{"compound": "Co2Ti3Sb(PO4)6", "space_group": "P1", "method": "r²SCAN+U", "C11 [GPa]": 159, "C12 [GPa]": 71.0, "C13 [GPa]": 83.8, "C22 [GPa]": 197, "C23 [GPa]": 84.3, "C33 [GPa]": 190}